Compound & Case & Method & Remark & Result \\
\hline
amorphous oxide with a metal composition of In:Ga:Zn = 1:3:6 & Zn atom (bonded to 4 O; 3.05 Å from the defect) at interstitial H (charge -1; as H on metal; nearest metals Zn at 1.7 Å, Zn at 1.7 Å, Zn at 3.1 Å, Zn at 3.1 Å and Zn at 3.3 Å) & r²SCAN & such values missed their lab check; a learned potential made the glass; usually not the lowest form at this charge & zinc-67 quadrupolar coupling C_Q 19.6 MHz; EFG tensor asymmetry 0.42 \\
amorphous Ga-Zn oxide (Ga:Zn = 1:5) & Zn atom (bonded to 4 O; 2.81 Å from the defect) at an O vacancy with one H 2.1 Å away (charge -1; as H on metal; the missing O was bonded to 1 Ga and 2 Zn; the metals nearest to the vacant site are Ga at 1.4 Å, Zn at 1.7 Å, Zn at 1.7 Å, Zn at 2.9 Å and Ga at 3.2 Å) & r²SCAN & such values missed their lab check; a learned potential made the glass; metals trap two of the electrons, and in HSE06 such forms are almost never as stable as charge +1 & zinc-67 quadrupolar coupling C_Q 26.9 MHz; EFG tensor asymmetry 0.48 \\
amorphous In-Zn oxide (In:Zn = 1:5) & Zn atom (bonded to 3 O; to 4 O without the defect; 2.74 Å from the defect) at an O vacancy with one H 2.7 Å away (charge -1; as H on metal; the missing O was bonded to 4 Zn; the metals nearest to the vacant site are Zn at 1.6 Å, Zn at 1.7 Å, Zn at 1.7 Å, Zn at 2.8 Å and Zn at 3.1 Å) & HSE06 on r2SCAN geometries & such values missed their lab check; a learned potential made the glass; metals trap two of the electrons, and in HSE06 such forms are almost never as stable as charge +1 & zinc-67 quadrupolar coupling C_Q 54.2 MHz \\
a-InZnO (In:Zn = 1:2) & Zn atom (bonded to 4 O at 1.95 to 2.09 Å), quenched, defect-free, sample ID 3 & LAK on r2SCAN geometries & such values missed their lab check; a learned potential made the glass & zinc-67 quadrupolar coupling C_Q 22.6 MHz \\
a-GaZnO (Ga:Zn = 1:1) & Zn atom (bonded to 3 O and 1 H; to 4 O without the defect; 1.77 Å from the defect) at an O vacancy holding two H (charge 0; as two H on metals; the missing O was bonded to 1 Ga and 2 Zn; nearest metals Ga at 1.8 Å, Zn at 2.0 Å, Zn at 2.1 Å, Zn at 2.8 Å and Zn at 3.7 Å) & HSE06 on r2SCAN geometries & such values missed their lab check; a learned potential made the glass & zinc-67 quadrupolar coupling C_Q -19.9 MHz \\
InGaZnO4 in the amorphous phase & Zn atom (bonded to 3 O; to 4 O without the defect; 2.26 Å from the defect) at an O vacancy (charge +2; the missing O was bonded to 4 Zn; nearest metals Zn at 2.3 Å, Zn at 2.4 Å, Zn at 2.4 Å, Zn at 3.3 Å and Zn at 3.4 Å) & HSE06 on r2SCAN geometries & such values missed their lab check; a learned potential made the glass & zinc-67 quadrupolar coupling C_Q 47.7 MHz \\
amorphous oxide with a metal composition of In:Ga:Zn = 1:2:1 & Zn atom (bonded to 5 O; to 4 O without the defect; 2.57 Å from the defect) at interstitial H (charge -1; as a hydroxyl; nearest metals Zn at 2.3 Å, Zn at 2.4 Å, Zn at 2.6 Å, Ga at 2.8 Å and Ga at 3.5 Å) & HSE06 on r2SCAN geometries & such values missed their lab check; a learned potential made the glass; metals trap two of the electrons, and in HSE06 such forms are almost never as stable as charge +1; includes a lasting rearrangement of the glass & zinc-67 quadrupolar coupling C_Q -20.9 MHz \\
a-GaZnO (Ga:Zn = 1:2) & Zn atom (bonded to 3 O at 1.87 to 1.92 Å), quenched, defect-free, sample ID 7 & LAK on r2SCAN geometries & such values missed their lab check; a learned potential made the glass & zinc-67 quadrupolar coupling C_Q 52.2 MHz \\
a-InZnO (In:Zn = 1:3) & Zn atom (bonded to 4 O; 3.64 Å from the defect) at interstitial H (charge +1; as a hydroxyl; nearest metals Zn at 2.3 Å, Zn at 2.5 Å, In at 2.6 Å, In at 2.9 Å and Zn at 2.9 Å) & HSE06 on r2SCAN geometries & such values missed their lab check; a learned potential made the glass; includes a lasting rearrangement of the glass & zinc-67 quadrupolar coupling C_Q 17.2 MHz \\
amorphous In-Zn oxide (In:Zn = 5:1) & Zn atom (bonded to 4 O at 1.91 to 2.15 Å), defect-free, quenched sample 6 & r2SCAN with semicore states & such values missed their lab check; a learned potential made the glass & zinc-67 quadrupolar coupling C_Q 21.8 MHz \\
a-InZnO (In:Zn = 2:1) & Zn atom (bonded to 4 O; 2.98 Å from the defect) at interstitial H (charge +1; as a hydroxyl; nearest metals Zn at 2.4 Å, Zn at 2.5 Å, In at 2.6 Å, Zn at 2.6 Å and Zn at 3.0 Å) & LAK on r2SCAN geometries & such values missed their lab check; a learned potential made the glass; the sign means little, as η is near 1 & zinc-67 quadrupolar coupling C_Q 18.4 MHz \\
amorphous oxide with a metal composition of In:Ga:Zn = 3:2:1 & Zn atom (with a share of the trapped electrons; neighbours O at 1.96, 2.01 and 2.15 Å; nearest metal Ga at 2.70 Å; 2.2 Å from the defect) at interstitial H (charge -1; as a hydroxyl; nearest metals Zn at 2.2 Å, Zn at 2.4 Å, Zn at 2.5 Å, In at 3.0 Å and In at 3.1 Å) & HSE06 on r2SCAN geometries & such values missed their lab check; a learned potential made the glass; the structure isn't a minimum in HSE06; it may ionize in a larger cell; metals trap two of the electrons, and in HSE06 such forms are almost never as stable as charge +1 & zinc-67 quadrupolar coupling C_Q 23.2 MHz; EFG tensor asymmetry 0.36 \\
a-GaZnO (Ga:Zn = 2:1) & Zn atom (bonded to 4 O at 1.96 to 2.16 Å), quenched, defect-free, sample ID 4 & r2SCAN with semicore states & such values missed their lab check; a learned potential made the glass; the sign means little, as η is near 1 & zinc-67 quadrupolar coupling C_Q 17.1 MHz \\
amorphous oxide with a metal composition of In:Ga:Zn = 5:1:6 & Zn atom (bonded to 4 O; 2.15 Å from the defect) at an O vacancy holding one H (charge -1; as H on metal; the missing O was bonded to 4 Zn; nearest metals Zn at 1.8 Å, Zn at 1.9 Å, Zn at 2.1 Å, Zn at 2.1 Å and Ga at 3.5 Å) & r²SCAN & such values missed their lab check; a learned potential made the glass; it may ionize in a larger cell; metals trap two of the electrons, and in HSE06 such forms are almost never as stable as charge +1 & zinc-67 quadrupolar coupling C_Q 35.7 MHz; EFG tensor asymmetry 0.15 \\
amorphous oxide with a metal composition of In:Ga:Zn = 2:1:3 & Zn atom (bonded to 4 O at 1.90 to 2.05 Å), quenched, defect-free, sample ID 6 & r2SCAN with semicore states & such values missed their lab check; a learned potential made the glass & zinc-67 quadrupolar coupling C_Q -22.0 MHz \\
amorphous oxide with a metal composition of In:Ga:Zn = 1:1:2 & Zn atom (bonded to 4 O at 1.86 to 2.09 Å), quenched, defect-free, sample ID 7 & r2SCAN with semicore states & such values missed their lab check; a learned potential made the glass & zinc-67 quadrupolar coupling C_Q -29.9 MHz \\
a-InZnO (In:Zn = 1:1) & Zn atom (bonded to 5 O at 1.99 to 2.36 Å), quenched, defect-free, sample ID 5 & r2SCAN with semicore states & such values missed their lab check; a learned potential made the glass & zinc-67 quadrupolar coupling C_Q 21.2 MHz \\
amorphous oxide with a metal composition of In:Ga:Zn = 2:1:2 & Zn atom (bonded to 4 O; 2.75 Å from the defect) at an O vacancy (charge +2; the missing O was bonded to 3 In and 1 Zn; nearest metals Zn at 2.0 Å, In at 2.2 Å, In at 2.6 Å, Zn at 2.8 Å and In at 3.2 Å) & r²SCAN & such values missed their lab check; a learned potential made the glass & zinc-67 quadrupolar coupling C_Q -26.5 MHz; EFG tensor asymmetry 0.80 \\
amorphous oxide with a metal composition of In:Ga:Zn = 2:1:1 & Zn atom (bonded to 4 O; to 5 O without the defect; 1.88 Å from the defect) at an O vacancy (charge +2; the missing O was bonded to 2 Ga and 1 Zn; nearest metals Ga at 1.8 Å, Zn at 1.9 Å, Ga at 2.7 Å, Ga at 2.7 Å and Ga at 3.4 Å) & LAK on r2SCAN geometries & such values missed their lab check; a learned potential made the glass; the sign means little, as η is near 1 & zinc-67 quadrupolar coupling C_Q 43.0 MHz \\
amorphous oxide with a metal composition of In:Ga:Zn = 1:3:2 & Zn atom (bonded to 5 O; to 4 O without the defect; 2.50 Å from the defect) at an O vacancy holding two H (charge +2; as one H on metal and a hydroxyl; the missing O was bonded to 1 Ga and 3 Zn; nearest metals Zn at 1.8 Å, Zn at 1.9 Å, Ga at 2.2 Å, Zn at 2.9 Å and Ga at 3.3 Å) & r²SCAN & such values missed their lab check; a learned potential made the glass & zinc-67 quadrupolar coupling C_Q -8.9 MHz; EFG tensor asymmetry 0.70 \\
amorphous oxide with a metal composition of In:Ga:Zn = 3:1:1 & Zn atom (bonded to 5 O; 3.92 Å from the defect) at an O vacancy with one H 2.1 Å away (charge -1; as H on metal; the missing O was bonded to 1 In and 3 Zn; the metals nearest to the vacant site are Zn at 1.6 Å, Zn at 1.9 Å, In at 2.0 Å, Zn at 2.7 Å and Zn at 3.3 Å) & LAK on r2SCAN geometries & such values missed their lab check; a learned potential made the glass; it may ionize in a larger cell; metals trap two of the electrons, and in HSE06 such forms are almost never as stable as charge +1; the sign means little, as η is near 1 & zinc-67 quadrupolar coupling C_Q -7.0 MHz \\